First-principles data

When La2Ga2O2Se3S (space group #26) is calculated with DFT-HSE06, the Voigt–Reuss–Hill shear modulus is 36.05 GPa, the VRH Young's modulus is 93.02 GPa, the highest phonon frequency at q = 0 for the cell used in the calculation is 686.8 cm⁻¹, the mixing energy relative to LaGaOS2 and LaGaOSe2 in the Pbcm structure is 6.689 meV per atom, the Hill-averaged Poisson ratio is 0.290 and the aggregate compressional wave velocity V_P is 4.510 km s⁻¹.

We ran rMS-RPBEl on PbSiO3 (space group #221) (-4.5% equibiaxial strain in (001)) and found that its computed minimum direct band gap is 2.572 eV.

We ran r²SCAN+rVV10 on 2H-TaTe2 and found that its DOS within ~0.2 eV of E_F is 0.849 states/eV per atom.

When PbMgSSe (space group #12) is calculated with DFT-r2SCAN, the average distance from the Mg site to its 6 nearest neighbors is 2.724 Å.